At the RPBE on rescaled r2SCAN geometries level, a free-standing 1.78 nm thick (110) film of Mo (Im-3m) (8 atomic layers, with 7.1 N atoms/nm² adsorbed in an ordered layer on the top face) (remark: this method missed its lab check on elements' work functions) shows a (Φ_top + Φ_bottom)/2 of 4.87 eV.